Calculated properties

RbTeSe (C2) by r2SCAN+rVV10 → hole effective mass along the a axis 1.2 mₑ, hole effective mass along b 2.3 mₑ, hole effective mass perpendicular to the ab plane 12 mₑ
zirconium selenide (ZrSe₃) (P2₁/m) by r2SCAN+rVV10 → hole effective mass along b 0.25 mₑ, hole effective mass at 3 degrees from the direction perpendicular to the bc plane 2.6 mₑ, hole effective mass mh* at 3° from [001] 2.8 mₑ
AuSbS₂ (R3̄m) by r2SCAN+rVV10 → effective hole mass parallel to the ab plane 0.83 mₑ, m*h,∥c 0.41 mₑ
Al₂TiI₄Br₄ (C2/m) by r2SCAN+U+rVV10 → mh* (11° from a) 13 mₑ, hole effective mass mh* at 11° from the (001) normal 31 mₑ, hole effective mass along b 36 mₑ
C18H18SiSn (P-1) by r2SCAN+rVV10 → hole mass mh at 20° off the b-axis 6.2 mₑ, hole eff. mass (11° from [11̄1]) 13 mₑ, hole eff. mass (6° from [101̄]) 20 mₑ
AlAm2TaO6 (I4/m) by r2SCAN → effective hole mass parallel to the ab plane 3.2 mₑ, m*h,∥c 6.0 mₑ
radium vanadium sulfide (Ra₃V₂S₈) (R3̄m) by r2SCAN+rVV10 → effective hole mass parallel to the ab plane 0.92 mₑ, m*h,∥c 1.8 mₑ
rubidium cobalt chloride (Rb₃CoCl₅) (I4/mcm) by r2SCAN+U+rVV10 → effective hole mass parallel to the ab plane 5.6 mₑ, m*h,∥c 18 mₑ
Ba4CaTe5 (R-3m) by r2SCAN+rVV10 → effective hole mass parallel to the ab plane 0.91 mₑ, m*h,∥c 0.82 mₑ
rubidium mercury uranium chloride (RbHgUCl₆) (P3̄1c) by r2SCAN+rVV10 → effective hole mass parallel to the ab plane 7.8 mₑ, m*h,∥c 1.8 mₑ
lithium thallium manganese chloride (LiTlMnCl₆) (P312) by r2SCAN+U+rVV10 → effective hole mass parallel to the ab plane 4.2 mₑ, m*h,∥c 13 mₑ
gamma-MnSe by r2SCAN → effective hole mass parallel to the ab plane 0.99 mₑ, m*h,∥c 7.7 mₑ